Calculated properties

HSE06 predicts that Ba2ScAl3O8 in P3 has a computed band gap of 5.30 eV.